First-principles data

DFT (PBEsol) gives a (0001)-oriented surface of rhombohedral Fe2O3 (R-3c) (6.6 Å thick layer) an average DOS within approximately ±0.2 eV of the Fermi level of 0.761 states/eV per atom, an electron spin polarization in an energy window around E_F of -96.10 % and a largest on-site spin moment of 2.990 Bohr magnetons.